First-principles data

| compound | space group | system | theory | remark | result |
|---|---|---|---|---|---|
| tetragonal AgNb$_8$ | I4/mmm | +1% (001) biaxial strain, out-of-plane dimension fixed | DFT (PBEsol) | without LO-TO splitting | highest phonon wavenumber at q = 0 (without LO–TO splitting) 220 cm⁻¹ |
| monoclinic V$_4$Se$_4$Br$_3$Cl | Cm | - | rVV10 | - | formation energy -0.94 eV atom⁻¹ |
| orthorhombic Al$_3$GaSb$_3$As | Pmm2 | - | PET-MAD-S 1.6 (machine-learned potential) | - | Voigt–Reuss–Hill shear modulus 30.34 GPa; polycrystalline Young's modulus (Hill) 76.62 GPa; highest Γ-point phonon frequency of the simulation cell 344.6 cm⁻¹; formation energy referenced to the Pmm2 phases of GaAl$_3$As$_4$ and GaAl$_3$Sb$_4$ 28.69 meV atom⁻¹; isotropic Poisson ratio (VRH) 0.263; calculated Vickers hardness (empirical relation) 4.582 GPa |
| monoclinic ReMoTiS$_6$ | Cm | 3 GPa | r2SCAN+D3(BJ) | - | lowest ω$_{opt}$(Γ) (< 0 if imaginary) 120.4 cm⁻¹ |